Simulation summary

ωB97M-V//ωB97X-D3(BJ) predicts that gaseous ScH(OiPr)2 (name: hydridodiisopropoxoscandium) has a cation energy change on optimisation from the neutral molecule's geometry (cation isomerises) of -2.20 eV and an anion relaxation energy (E_relaxed − E_neutral geometry) of -0.19 eV.